compound; space group; functional; result
MnCl2·H2O; Pnma, No. 62; r2SCAN+U+rVV10; separation of the two highest valence bands in the VBM spin channel 0.03 eV
MgPt2Sb2Ti; I-42d, No. 122; DFT-r2SCAN; "magnitude of the Ti quadrupole coupling constant 2.40 MHz; maximum titanium nuclear quadrupole resonance (NQR) frequency 0.515 MHz; principal EFG component V_zz at the Sb site -3.92 ×10²¹ V/m²; Sb quadrupolar asymmetry parameter η_Q 0.63; magnitude of the Sb quadrupole coupling constant 51.5 MHz; maximum antimony nuclear quadrupole resonance (NQR) frequency 14.5 MHz"
Ge2RhSe2Te2; C2/m, No. 12; r2SCAN+rVV10; bulk resistivity times mean free path along the axis where the product is largest 48.7 ×10⁻¹⁶ Ω m²
Th3CmO8; R-3m, No. 166; DFT-r2SCAN; "reflectance at 450 nm 14 %; reflectance at 550 nm 13 %; reflectance at 633 nm 14 %; reflectance at 650 nm 14 %"
Ga2Se2Te2Zn; C2, No. 5; r2SCAN+rVV10; "shortest Ga–Se distance 2.44 Å; shortest Zn–Se distance 2.49 Å; shortest Ga–Te distance 2.60 Å"
C24H32Br2N4O6; P-1, No. 2; r2SCAN+rVV10; "stiffness coefficient c44 9.0 GPa; stiffness coefficient c55 13.3 GPa; stiffness coefficient c66 11.0 GPa; stiffness coefficient c14 -3.2 GPa; stiffness coefficient c15 8.7 GPa; stiffness coefficient c16 -6.5 GPa"
AlLaSn; P-6m2, No. 187; DFT-r2SCAN; "ε′(633 nm) -1.8; absorptive part ε_2 of the complex permittivity for 633 nm light 14"
Ta2CuZn3; P63/mmc; DFT-r2SCAN; B_0 174 GPa